DFT results

Crystal; Symmetry; Functional; Volume [Å³/atom]
Ti3N2; R-3c; r²SCAN; 11.1